Computed values

LuOI bilayer by r2SCAN+rVV10 => work of adhesion (Wad) 0.268 J m⁻², tangential stiffness 14.2 GPa/nm, vertical separation Δz from the lower layer's top atom to the upper layer's bottom atom 3.29 Å